{"formula": "Ta3VO10 (tantalum vanadium oxide)", "sg": "Pm, no. 6", "xc": "MACE-MPA-0 (machine-learned potential)", "lowest optical phonon at the zone centre (negative if imaginary) [cm⁻¹]": -124.3}
{"formula": "ordered In0.5Sc0.5N", "sg": "P3m1, no. 156", "case": "on the lattice of InAlN2", "xc": "DFT-PBEsol", "bulk modulus [GPa]": 247}
{"formula": "Zr2PbO3", "sg": "P-6m2", "xc": "DFT (LDA)", "density of states within about 0.2 eV of the Fermi level [states/eV per atom]": 0.504}
{"formula": "AgIn", "sg": "P4/mmm", "case": "+2.4% biaxial strain in the (001) plane", "xc": "DFT (LDA)", "density of states within about 0.2 eV of the Fermi level [states/eV per atom]": 0.351, "mean Fermi velocity [10⁵ m/s]": 11.47, "mean in-plane stress, positive in tension [GPa]": 2.087}
{"formula": "magnesium zirconate (MgZrO3)", "sg": "Cm, no. 8", "xc": "revPBE", "calculated smallest direct gap [eV]": 3.129}
{"formula": "HfWB2 (hafnium tungsten boride)", "sg": "Amm2, no. 38", "xc": "DFT-PBEsol", "volume [Å³ per atom]": 11}
{"formula": "ScCu2GaO4 (scandium copper gallium oxide)", "sg": "P-3m1, no. 164", "xc": "DFT-PBE", "lowest optical phonon at the zone centre (negative if imaginary) [cm⁻¹]": 50.16, "mean electronic relative permittivity": 5.904, "long-wavelength refractive index (mean over directions)": 2.430}
{"formula": "ordered AlSb0.75As0.25", "sg": "P-43m, no. 215", "xc": "DFT-PBEsol", "formation energy [eV per atom]": -0.2}
{"formula": "KBC7", "sg": "Amm2", "xc": "PET-OMAD-S (machine-learned potential)", "lowest optical phonon at the zone centre (negative if imaginary) [cm⁻¹]": 62.56}
{"formula": "intermetallic PtCuAl", "sg": "P3m1, no. 156", "xc": "PET-OMat-S (machine-learned potential)", "volume [Å³ per atom]": 14}
{"formula": "intermetallic Au3Ag4In5", "sg": "Cm, no. 8", "case": "-2.25% biaxial strain in the (010) plane, other dimensions held", "xc": "SevenNet-0 (machine-learned potential)", "energy relative to the unstrained cell [meV/atom]": 9.878, "mean in-plane stress, positive in tension [GPa]": -3.599}
{"formula": "intermetallic Ru2Ni", "sg": "P4/nmm, no. 129", "case": "+2% biaxial strain in the (100) plane", "xc": "SCAN", "density of states within about 0.2 eV of the Fermi level [states/eV per atom]": 1.281}
{"formula": "PbBi2Te4 (lead bismuth telluride)", "case": "sheet", "xc": "PBEsol+SOC", "calculated band gap [eV]": 0.4}
{"formula": "SrAg3AuSb2 (strontium silver gold antimonide)", "sg": "R3m, no. 160", "xc": "MACE-MPA-0 (machine-learned potential)", "remark": "without LO-TO splitting", "highest zone-center phonon frequency [cm⁻¹]": 126}
{"formula": "HfZrSi2O8", "sg": "P2", "xc": "MACE-MPA-0+D3(BJ) (machine-learned potential)", "formation energy [eV per atom]": -3.1}
{"formula": "intermetallic TiTa", "sg": "Pm-3m, no. 221", "xc": "DFT-PBE", "density of states within about 0.2 eV of the Fermi level [states/eV per atom]": 2.061, "mean Fermi velocity [10⁵ m/s]": 3.643, "energy relative to the P-6m2 structure [meV/atom]": -34.42}